Simulation summary

When Be on the C site in 4H-carborundum (P6₃mc) (4H crystal, defect of charge +4, Be shifted off the k-type C site as in a vacancy-interstitial complex, carrier-phonon scattering omitted, orientation-averaged) is calculated with r²SCAN + T-matrix and Boltzmann transport (remark: this method missed its lab check on dopants that give free carriers; the defect's scattering is probably a little low), the lattice thermal conductivity at 300 K (1e17 defects/cm³) is 427 W/(m K), the lattice thermal conductivity at 300 K (1e18 defects/cm³) is 415 W/(m K), the lattice thermal conductivity at 300 K (1e19 defects/cm³) is 341 W/(m K) and the lattice thermal conductivity at 300 K (1e20 defects/cm³) is 190 W/(m K).